Computed values

Q: What does DD-RSH-CAM give for a W substitutional on Si ($\mathrm{W_{Si}}$) in ordered Ge$_{0.25}$Si$_{0.75}$ in P$\bar{4}$m2, tetragonal (ordered alloy, Wyckoff position 1c coordinated by 4 Si atoms at 2.36 Å on average)?
A: The closest tungsten–silicon distance, charge state 0 is 2.43 Å, the off-center displacement of W (charge state 0) is 0.04 Å, the closest tungsten–silicon distance, charge state -1 is 2.40 Å and the off-center displacement of W (charge state -1) is 0.04 Å.

Q: What does r²SCAN give for a W substitutional on C ($\mathrm{W_{C}}$) in 4H-SiC (at the 2b Wyckoff position with 4 Si nearest neighbours, average distance 1.88 Å)?
A: The closest tungsten–silicon distance, charge state 0 is 2.22 Å, the off-center displacement of W (charge state 0) is 1.08 Å, the closest tungsten–silicon distance, charge state -1 is 2.25 Å and the off-center displacement of W (charge state -1) is 1.09 Å.